Simulation summary

## low-density amorphous structure of InGaZnO4 at 5.53 grams per cubic centimetre, In atom (with a share of the trapped electrons; neighbours O at 2.22, 2.31, 2.36 and 2.43 Å; nearest metal Zn at 2.96 Å; 2.47 Å from the defect) at interstitial H (charge -1; as a hydroxyl; nearest metals Zn at 2.4 Å, In at 2.5 Å, In at 2.5 Å, In at 2.6 Å and Ga at 2.9 Å)
r2SCAN ΔSCF results
remark: not checked against measurements; a learned potential made the glass; it may ionize in a larger cell; metals trap two of the electrons, and in HSE06 such forms are almost never as stable as charge +1; without the cell's charged background, about 0.2 eV higher per unit of positive charge
ΔBE(In 3d) relative to the In mean in the defect-free film: -0.91 eV

## a-In-Ga-O (cation ratio In:Ga = 1:1), In atom (with a share of the trapped electrons; neighbours O at 2.08, 2.11 and 2.27 Å; nearest metal Ga at 2.65 Å; 1.47 Å from the defect) at an O vacancy holding one H (charge -1; as H on metal; the missing O was bonded to 1 In and 2 Ga; nearest metals In at 1.5 Å, Ga at 1.7 Å, Ga at 2.7 Å, Ga at 3.5 Å and In at 3.7 Å)
HSE06 ΔSCF on r2SCAN geometries results
remark: not checked against measurements; a learned potential made the glass; metals trap two of the electrons, and in HSE06 such forms are almost never as stable as charge +1; without the cell's charged background, about 0.2 eV higher per unit of positive charge
ΔBE(In 3d) relative to the In mean in the defect-free film: -0.33 eV

## amorphous mixed oxide of indium, gallium and zinc in the atomic proportions 1:1:2, metal atom (of those within 4 Å) whose 1s level changes most at an O vacancy (charge +2)
HSE06 ΔSCF on r2SCAN geometries results
remark: not checked against measurements; a learned potential made the glass; without the cell's charged background, about 0.2 eV higher per unit of positive charge; most sites include a lasting rearrangement of the glass
average In 3d chemical shift at 6 indium sites from the mean indium binding energy in the defect-free film: 0.18 eV
lowest shift in In 3d core-electron binding energy (ΔCEBE) among 6 indium sites, measured from the indium mean in the defect-free film: -0.45 eV
highest indium 3d binding-energy shift among the 6 sites occupied by indium, with that element's mean in the defect-free film taken as zero: 0.48 eV

## a-In-Zn-O (cation ratio In:Zn = 5:1), In atom (with a share of the trapped electrons; neighbours O at 2.13, 2.28 and 2.31 Å; nearest metal In at 3.19 Å; 3.54 Å from the defect) at interstitial H (charge -1; as a hydroxyl; nearest metals Zn at 2.4 Å, Zn at 2.5 Å, In at 2.7 Å, In at 2.7 Å and In at 3.5 Å)
r2SCAN ΔSCF results
remark: not checked against measurements; a learned potential made the glass; it may ionize in a larger cell; metals trap two of the electrons, and in HSE06 such forms are almost never as stable as charge +1; includes a lasting rearrangement of the glass; without the cell's charged background, about 0.2 eV higher per unit of positive charge
ΔBE(In 3d) relative to the In mean in the defect-free film: -0.43 eV

## amorphous mixed oxide of indium, gallium and zinc in the atomic proportions 4:1:1, In atom (neighbours O at 2.04, 2.07, 2.12, 2.17 and 2.18 Å; nearest metal Zn at 2.98 Å; 2.54 Å from the defect) at interstitial H (charge +1; as a hydroxyl; nearest metals Ga at 2.5 Å, In at 2.5 Å, In at 2.5 Å, Zn at 2.7 Å and In at 3.3 Å)
r2SCAN ΔSCF results
remark: not checked against measurements; a learned potential made the glass; without the cell's charged background, about 0.2 eV higher per unit of positive charge
ΔBE(In 3d) relative to the In mean in the defect-free film: 0.31 eV

## amorphous In-Ga-Zn oxide (In:Ga:Zn = 2:1:2), nearest metal to an H on metal at interstitial H (charge -1)
LAK ΔSCF on r2SCAN geometries results
remark: not checked against measurements; a learned potential made the glass; without the cell's charged background, about 0.2 eV higher per unit of positive charge; some sites aren't minima in HSE06; some sites include a lasting rearrangement of the glass; most sites probably have a lower form
average In 3d chemical shift at 4 indium sites from the mean indium binding energy in the defect-free film: -0.13 eV
lowest shift in In 3d core-electron binding energy (ΔCEBE) among 4 indium sites, measured from the indium mean in the defect-free film: -0.47 eV
highest indium 3d binding-energy shift among the 4 sites occupied by indium, with that element's mean in the defect-free film taken as zero: 0.19 eV

## amorphous In-Ga-Zn oxide (In:Ga:Zn = 3:1:2), In atom (with a share of the trapped electrons; neighbours O at 2.11, 2.13 and 2.25 Å; nearest metal Zn at 2.76 Å; 2.4 Å from the defect) at interstitial H (charge -1; as a hydroxyl; nearest metals Zn at 2.2 Å, In at 2.4 Å, In at 2.6 Å, In at 2.7 Å and Ga at 3.0 Å)
r2SCAN ΔSCF results
remark: not checked against measurements; a learned potential made the glass; metals trap two of the electrons, and in HSE06 such forms are almost never as stable as charge +1; without the cell's charged background, about 0.2 eV higher per unit of positive charge
ΔBE(In 3d) relative to the In mean in the defect-free film: -0.60 eV

## amorphous mixed oxide of indium, gallium and zinc in the atomic proportions 1:2:1, In atom (with a share of the trapped electrons; neighbours O at 2.19, 2.25, 2.25, 2.28 and 2.31 Å; nearest metal Ga at 2.76 Å; 1.67 Å from the defect) at an O vacancy (charge 0; the missing O was bonded to 1 In, 2 Ga and 1 Zn; nearest metals Ga at 1.6 Å, In at 1.7 Å, Ga at 2.5 Å, Zn at 2.6 Å and In at 3.8 Å)
HSE06 ΔSCF on r2SCAN geometries results
remark: not checked against measurements; a learned potential made the glass
ΔBE(In 3d) relative to the In mean in the defect-free film: -0.43 eV

## amorphous In-Ga-Zn oxide (In:Ga:Zn = 3:1:1), In atom (with a share of the trapped electrons; neighbours O at 2.13, 2.14, 2.18 and 2.22 Å; nearest metal In at 3.24 Å; 1.91 Å from the defect) at an O vacancy (charge 0; the missing O was bonded to 3 In; nearest metals In at 1.9 Å, In at 1.9 Å, In at 2.0 Å, Ga at 3.5 Å and In at 3.8 Å)
r2SCAN ΔSCF results
remark: not checked against measurements; a learned potential made the glass
ΔBE(In 3d) relative to the In mean in the defect-free film: 0.06 eV

## amorphous Al2O3 on amorphous In3GaZn2O8, In atom (bonded to 4 O at 2.14 to 2.29 Å and 1 Zn at 2.60 Å; 2.2 Å from the defect's centre; 4.6 Å into the amorphous In3GaZn2O8 from the interface) at an O vacancy (charge 0; 2.8 Å into the amorphous In3GaZn2O8 from the interface) in a stack
r2SCAN ΔSCF on HSE06 geometries results
remark: atoms' shifts narrowly missed their lab check; one small model of the interface; includes a wider rearrangement of the stack
indium 3d binding energy minus its average over the interior of the amorphous In3GaZn2O8 lacking the defect: -0.70 eV

## amorphous mixed oxide of indium, gallium and zinc in the atomic proportions 5:1:3, In atom (neighbours O at 2.11, 2.12, 2.13, 2.15 and 2.29 Å; nearest metal In at 3.18 Å), pristine, quenched model 4
r2SCAN ΔSCF results
remark: not checked against measurements; a learned potential made the glass
ΔBE(In 3d) relative to the In mean in the defect-free film: 0.41 eV

## amorphous form of In2O3, In atom (with a share of the trapped electrons; neighbours O at 2.05, 2.20, 2.30 and 2.50 Å; nearest metal In at 2.90 Å; 3.86 Å from the defect) at interstitial H (charge -1; as a hydroxyl; nearest metals In at 2.7 Å, In at 2.9 Å, In at 2.9 Å, In at 3.0 Å and In at 3.2 Å)
HSE06 ΔSCF on r2SCAN geometries results
remark: not checked against measurements; a learned potential made the glass; the structure isn't a minimum in HSE06; it may ionize in a larger cell; metals trap two of the electrons, and in HSE06 such forms are almost never as stable as charge +1; includes a lasting rearrangement of the glass; without the cell's charged background, about 0.2 eV higher per unit of positive charge
ΔBE(In 3d) relative to the In mean in the defect-free film: -0.45 eV

## amorphous mixed oxide of indium, gallium and zinc in the atomic proportions 3:2:1, In atom (neighbours O at 2.02, 2.07, 2.17, 2.22, 2.35 and 2.49 Å; nearest metal In at 3.09 Å; 2.64 Å from the defect) at interstitial H (charge +1; as a hydroxyl; nearest metals Ga at 2.4 Å, In at 2.6 Å, In at 2.9 Å, In at 2.9 Å and In at 3.1 Å)
HSE06 ΔSCF on r2SCAN geometries results
remark: not checked against measurements; a learned potential made the glass; includes a lasting rearrangement of the glass; without the cell's charged background, about 0.2 eV higher per unit of positive charge
ΔBE(In 3d) relative to the In mean in the defect-free film: 0.29 eV

## a-In-Zn-O (cation ratio In:Zn = 1:1), In atom (with a share of the trapped electrons; neighbours O at 2.08, 2.18, 2.33 and 2.57 Å; nearest metal Zn at 2.82 Å; 3.64 Å from the defect) at interstitial H (charge -1; as a hydroxyl; nearest metals Zn at 2.4 Å, Zn at 2.4 Å, Zn at 2.5 Å, In at 2.7 Å and In at 3.0 Å)
HSE06 ΔSCF on r2SCAN geometries results
remark: not checked against measurements; a learned potential made the glass; it may ionize in a larger cell; metals trap two of the electrons, and in HSE06 such forms are almost never as stable as charge +1; without the cell's charged background, about 0.2 eV higher per unit of positive charge
ΔBE(In 3d) relative to the In mean in the defect-free film: -0.66 eV

## amorphous mixed oxide of indium, gallium and zinc in the atomic proportions 2:1:3, In atom (neighbours O at 2.14, 2.19, 2.21 and 2.27 Å; H at 1.84 Å; nearest metal Ga at 3.13 Å; 1.84 Å from the defect) at an O vacancy holding one H (charge +1; as H on metal; the missing O was bonded to 2 In, 1 Ga and 1 Zn; nearest metals In at 2.1 Å, In at 2.3 Å, Ga at 2.3 Å, Zn at 3.0 Å and Zn at 3.4 Å)
LAK ΔSCF on r2SCAN geometries results
remark: not checked against measurements; a learned potential made the glass; without the cell's charged background, about 0.2 eV higher per unit of positive charge
ΔBE(In 3d) relative to the In mean in the defect-free film: 0.24 eV

## a-SiO2 on a-InGaZnO4, In atom (bonded to 5 O at 2.00 to 2.34 Å; 3.4 Å from the defect's centre; 0.6 Å into the amorphous SiO2 from the interface) at an O vacancy (charge +2; 1.3 Å into the amorphous InGaZnO4 from the interface) in a stack
PBEsol ΔSCF on HSE06 geometries results
remark: atoms' shifts narrowly missed their lab check; one small model of the interface; includes a wider rearrangement of the stack; atoms move off their sites; not converged with the cell's size
In 3d binding energy shift with respect to the same atom without the defect: 1.24 eV
In 3d chemical shift due to initial-state effects, relative to the same atom in the defect-free system: 1.28 eV

## amorphous In-Ga-Zn oxide (In:Ga:Zn = 2:1:1), In atom (with a share of the trapped electrons; neighbours O at 2.16, 2.17 and 2.38 Å; nearest metal Zn at 2.71 Å; 5.19 Å from the defect) at interstitial H (charge -1; as a hydroxyl; nearest metals In at 2.5 Å, In at 2.7 Å, Zn at 2.8 Å, Zn at 2.8 Å and In at 2.9 Å)
HSE06 ΔSCF on r2SCAN geometries results
remark: not checked against measurements; a learned potential made the glass; the structure isn't a minimum in HSE06; metals trap two of the electrons, and in HSE06 such forms are almost never as stable as charge +1; includes a lasting rearrangement of the glass; without the cell's charged background, about 0.2 eV higher per unit of positive charge
ΔBE(In 3d) relative to the In mean in the defect-free film: -0.37 eV

## amorphous Al2O3 on cubic bixbyite In2O3(001), In atom (bonded to 5 O at 2.06 to 2.38 Å; 2.5 Å from the defect's centre; 0.9 Å into the bixbyite In2O3 from the interface) at an O vacancy (charge +2; 1.2 Å into the amorphous Al2O3 from the interface) in a stack
PBEsol ΔSCF on HSE06 geometries results
remark: atoms' shifts narrowly missed their lab check; one small model of the interface
In 3d binding energy shift with respect to the same atom without the defect: 0.93 eV
In 3d chemical shift due to initial-state effects, relative to the same atom in the defect-free system: 0.94 eV
final-state (screening) contribution to the In 3d binding energy shift relative to the same atom in the defect-free structure: -0.01 eV

## amorphous In-Ga-Zn oxide (In:Ga:Zn = 2:2:1), In atom (neighbours O at 2.11, 2.11, 2.13, 2.14, 2.33 and 2.45 Å; nearest metal Ga at 3.01 Å), defect-free, quenched sample 4
r2SCAN ΔSCF results
remark: not checked against measurements; a learned potential made the glass
ΔBE(In 3d) relative to the In mean in the defect-free film: 0.00 eV

## amorphous In-Ga-Zn oxide (In:Ga:Zn = 1:3:2), In atom (with a share of the trapped electrons; neighbours O at 2.12, 2.15, 2.20 and 2.25 Å; nearest metal Ga at 2.64 Å; 2.21 Å from the defect) at an O vacancy (charge 0; the missing O was bonded to 3 In and 1 Ga; nearest metals Ga at 1.7 Å, In at 2.2 Å, In at 2.5 Å, In at 2.6 Å and Zn at 3.1 Å)
r2SCAN ΔSCF results
remark: not checked against measurements; a learned potential made the glass
ΔBE(In 3d) relative to the In mean in the defect-free film: -0.41 eV

## amorphous In-Ga-Zn oxide (In:Ga:Zn = 5:1:6), In atom (with a share of the trapped electrons; neighbours O at 2.07, 2.13, 2.18 and 2.28 Å; nearest metal Ga at 2.70 Å; 1.83 Å from the defect) at an O vacancy (charge 0; the missing O was bonded to 2 In, 1 Ga and 1 Zn; nearest metals Ga at 1.6 Å, In at 1.8 Å, Zn at 2.3 Å, In at 2.7 Å and In at 3.5 Å)
LAK ΔSCF on r2SCAN geometries results
remark: not checked against measurements; a learned potential made the glass
ΔBE(In 3d) relative to the In mean in the defect-free film: -0.38 eV

## amorphous mixed oxide of indium, gallium and zinc in the atomic proportions 4:2:3, In atom (neighbours O at 2.02, 2.14, 2.19, 2.26 and 2.29 Å; H at 1.94 Å; nearest metal In at 3.07 Å; 1.94 Å from the defect) at an O vacancy holding two H (charge +2; as one H on metal and a hydroxyl; the missing O was bonded to 3 In and 1 Zn; nearest metals In at 2.0 Å, Zn at 2.1 Å, In at 2.3 Å, In at 2.7 Å and Ga at 3.1 Å)
r2SCAN ΔSCF results
remark: not checked against measurements; a learned potential made the glass; without the cell's charged background, about 0.2 eV higher per unit of positive charge
ΔBE(In 3d) relative to the In mean in the defect-free film: -0.15 eV

## amorphous mixed oxide of indium, gallium and zinc in the atomic proportions 1:1:4, In atom (with a share of the trapped electrons; neighbours O at 2.17, 2.19, 2.20 and 2.42 Å; nearest metal Ga at 3.16 Å; 1.92 Å from the defect) at an O vacancy (charge 0; the missing O was bonded to 1 In, 1 Ga and 1 Zn; nearest metals In at 1.9 Å, Zn at 2.0 Å, Ga at 2.0 Å, Zn at 3.2 Å and Zn at 3.3 Å)
r2SCAN ΔSCF results
remark: not checked against measurements; a learned potential made the glass; it may ionize in a larger cell
ΔBE(In 3d) relative to the In mean in the defect-free film: -0.82 eV

## amorphous In-Ga oxide (In:Ga = 3:1), In atom (neighbours O at 2.12, 2.13, 2.22, 2.27 and 2.44 Å; H at 1.88 Å; nearest metal In at 3.14 Å; 1.88 Å from the defect) at an O vacancy holding one H (charge +1; as H on metal; the missing O was bonded to 4 In; nearest metals In at 2.0 Å, In at 2.4 Å, In at 2.5 Å, In at 2.6 Å and In at 3.2 Å)
HSE06 ΔSCF on r2SCAN geometries results
remark: not checked against measurements; a learned potential made the glass; without the cell's charged background, about 0.2 eV higher per unit of positive charge
ΔBE(In 3d) relative to the In mean in the defect-free film: 0.16 eV